DFT results

At the r2SCAN meta-GGA level, the (201) surface of Pt4Cu5Al (space group P-1) shows a specific surface energy of 1.7 J/m^2.